FeSb2Se4 in C2/m (at 300 K) was studied in r²SCAN+rVV10, where its frequency ω at which the normalized cumulative κ_L reaches 50% equals 34 cm-1 and its frequency ω at which the normalized cumulative κ_L reaches 90% equals 104 cm-1.
monoclinic GdBaCl5 in C2/c (T = 300 K) was studied in r²SCAN+rVV10, where its frequency ω at which the normalized cumulative κ_L reaches 50% equals 42 cm-1 and its frequency ω at which the normalized cumulative κ_L reaches 90% equals 153 cm-1.
Within r²SCAN+rVV10, rhombohedral SnPbTe2 in R-3m (T = 300 K) is found to have a frequency ω at which the normalized cumulative κ_L reaches 50% of 41 cm-1 and a frequency ω at which the normalized cumulative κ_L reaches 90% of 93 cm-1.
orthorhombic Ca3SrSe4 in Cmmm (T = 300 K) was studied in r²SCAN+rVV10, where its frequency ω at which the normalized cumulative κ_L reaches 50% equals 61 cm-1 and its frequency ω at which the normalized cumulative κ_L reaches 90% equals 128 cm-1.
rhombohedral SnIn4MgSe8 in R3m (T = 300 K) was studied in r²SCAN+rVV10, where its frequency ω at which the normalized cumulative κ_L reaches 50% equals 23 cm-1 and its frequency ω at which the normalized cumulative κ_L reaches 90% equals 68 cm-1.
orthorhombic AlLaO3 in Imma (T = 600 K) was studied in DFT (r2SCAN), where its frequency ω at which the normalized cumulative κ_L reaches 50% equals 237 cm-1 and its frequency ω at which the normalized cumulative κ_L reaches 90% equals 499 cm-1.
Within DFT (r2SCAN), cubic Cr4MnCuSe8 in F-43m (T = 600 K) is found to have a frequency ω at which the normalized cumulative κ_L reaches 50% of 42 cm-1 and a frequency ω at which the normalized cumulative κ_L reaches 90% of 91 cm-1.
Within DFT (r2SCAN), LaNbO4 in P2/c (at 300 K) is found to have a frequency ω at which the normalized cumulative κ_L reaches 50% of 68 cm-1 and a frequency ω at which the normalized cumulative κ_L reaches 90% of 305 cm-1.
monoclinic K3TmP2O8 in P21/m (T = 300 K) was studied in DFT (r2SCAN), where its frequency ω at which the normalized cumulative κ_L reaches 50% equals 53 cm-1 and its frequency ω at which the normalized cumulative κ_L reaches 90% equals 188 cm-1.
Within DFT (r2SCAN), monoclinic AlCu2Se2S in Cc (T = 300 K) is found to have a frequency ω at which the normalized cumulative κ_L reaches 50% of 34 cm-1 and a frequency ω at which the normalized cumulative κ_L reaches 90% of 61 cm-1.
Within r²SCAN+U, rhombohedral VCr2AlO6 in R3 (T = 300 K) is found to have a frequency ω at which the normalized cumulative κ_L reaches 50% of 110 cm-1 and a frequency ω at which the normalized cumulative κ_L reaches 90% of 241 cm-1.
Within DFT (r2SCAN), tetragonal PdCaF4 in I4/mcm (T = 600 K) is found to have a frequency ω at which the normalized cumulative κ_L reaches 50% of 63 cm-1 and a frequency ω at which the normalized cumulative κ_L reaches 90% of 192 cm-1.